At the r2SCAN+rVV10 shifted to the HSE06 gap level, NbBr2Cl2 (space group Immm, No. 71) shows a long-wavelength refractive index of 2.31, a high-frequency dielectric constant of 5.33, a RI at 589 nm of 2.52, a zero-frequency electronic birefringence Δn(0) of 0.306, a birefringence value (Δn) at λ = 589 nm of 0.476 and a photon energy hν at the 1 per micron onset of direct absorption of 2.53 eV.